Computed values

crystal & space group & method & average distance d_avg from S to the 5 nearest atoms [Å] \\
\hline
SSeTa₄ & Imma, #74 & r2SCAN+D3(BJ) & 2.570 \\